Q: What does PBE0@PBE give for the (110) surface of LiZnP [F-43m] (14.2 Å film)?
A: The conduction band minimum below the vacuum level is 2.47 eV.

Task: estimate the PBE+D3(BJ) result for the (001) surface of Cd2P3I [C2/c] (3.7 Å film).
Answer: E_vac − E_VBM 4.88 eV